First-principles data

Within r2SCAN+rVV10, the reaction Sr-O + H2 → Sr-H + H-O of one molecule with one Sr-O bond in amorphous SrTiO3 (at one 2.54 Å bond picked for a low transition state, with the attacked Sr bonded to 7 O, and the leaving O to 1 Ti and 3 Sr at angles of 100°, 104° and 146° to the bond, at the transition state) (remark: a learned potential made the glass; other bonds change too; reducing the cations instead may be far more favourable; the attacked bond doesn't fully break) is found to have a net Bader charge of the strontium atom under attack of 1.62 e, a net atomic charge of the leaving O from Bader analysis of -1.26 e, a Bader charge of the molecule-derived attacking H of -0.52 e and a net atomic charge of the transferred H from Bader analysis of 0.41 e.